1. amorphous form of InGaZnO4, O atom (bonded to 2 Ga and 1 Zn; 3.74 Å from the defect) at an O vacancy holding one H (charge +1; as H on metal; the missing O was bonded to 2 Ga and 1 Zn; nearest metals Ga at 1.8 Å, Zn at 1.8 Å, Ga at 2.9 Å, Zn at 3.8 Å and Ga at 3.9 Å): DFT (r2SCAN) (remark: not checked against measurements; a learned potential made the glass; without the cell's charged background, about 0.2 eV higher per unit of positive charge; with the core hole its sign may differ) initial-state O 1s binding-energy shift (relative to its element's mean in the defect-free film) 0.54 eV, initial-state O 1s binding-energy shift (relative to the same atom without the defect) -0.15 eV